Simulation summary

| compound | system | method | remark | Hf 4f binding energy minus that of hafnium substituting for aluminum in charge state +1 [eV] |
|---|---|---|---|---|
| sapphire (Al2O3) | hafnium-nitrogen pair (Hf_Al–N_O), charge 0, atom: Hf with 5 O at 1.98 to 2.15 Å and 1 N at 2.01 Å, part of the defect | HSE06 ΔSCF on r2SCAN geometries | such values missed their lab check, which had only other elements; the frozen core may make Hf's shifts 10 to 20% too large | -1.26 |